Calculated properties

Cd2EuSb2 [#164], at a pressure of 6 GPa by PBE → V/N 26.9 Å³ per atom
CdGeBr6 [#146] by PBE+D3(BJ) → G_VRH 7.23 GPa, modulus of elasticity (Hill average) 18.54 GPa, elastic tensor component C11 33.96 GPa, elastic tensor component C12 15.40 GPa, elastic tensor component C13 4.61 GPa
paraelectric hexagonal YMnO3 [P63/mmc], spins ferromagnetic by LDA → net magnetization 0.80 μ_B/atom [measured: YMnO3 (hexagonal, P63cm): saturation moment per atom 0.04 μB (in a saturating field, average per Mn over oxygen-deficient strained film on Al2O3 with coexisting ferromagnetic and antiferromagnetic regions, SQUID magnetometry)]
Pd2Pt [#164] by PBE → D(E) averaged from about 0.2 eV below to about 0.2 eV above E_F 2.035 states/eV per atom, average electron speed at the Fermi level 2.931 10⁵ m/s
TiZrPbSrO6 [#216] by PET-OMat-S+D3(BJ) (machine-learned potential) → V/N 13.2 Å³ per atom
K2S3 [Pnma] by PBEsol → theoretical smallest direct gap 1.196 eV
Ga3B3N4P2 [#156] by rev-vdW-DF2 → D(E) averaged from about 0.4 eV below to about 0.4 eV above E_F 0.233 states/eV per atom
double perovskite Pb2ScSbO6, +1.5% biaxial strain parallel to (001) by PBEsol → theoretical smallest direct gap 2.467 eV
YMgKN2 [#115] by LDA → conduction-band effective mass 0.32 m0
In4YN5 [#166] by PBE (remark: doubtful: the gap is so narrow that the bands may be inverted) → hole eff. mass (directional harmonic avg.) 0.565 m0
ScBN2 [#25] by LDA (remark: doubtful: it includes the strain energy of another functional's geometry) → formation energy per atom -1.07 eV atom⁻¹
SnVS2Se2 [#156] by PBE+D3(BJ) → formation energy per atom -0.53 eV atom⁻¹
SnTiSrBaO6 [#216] by PBE (remark: doubtful: it includes the strain energy of another functional's geometry) → formation energy per atom -2.64 eV atom⁻¹
PbZr3Ba4O12 [#229] by PBE → theoretical electronic band gap 1.79 eV
InAlO3 [#161] by PBEsol (remark: doubtful: it includes the strain energy of another functional's geometry) → formation energy per atom -2.32 eV atom⁻¹
Na2IrO3 [C2/m], -4.5% biaxial strain in the (001) plane by PBE → D(E) averaged from about 0.4 eV below to about 0.4 eV above E_F 0.473 states/eV per atom, degree of spin polarisation around E_F -46.16 %, largest atomic spin magnetic moment 0.642 μB, ΔE vs. the undeformed cell 30.93 meV/atom, average in-plane normal stress (+ tensile, − compressive) -8.954 GPa [measured: unstrained Na2IrO3 (C2/m): ordered moment 0.22 μB (for Ir, zigzag order, neutron diffraction)]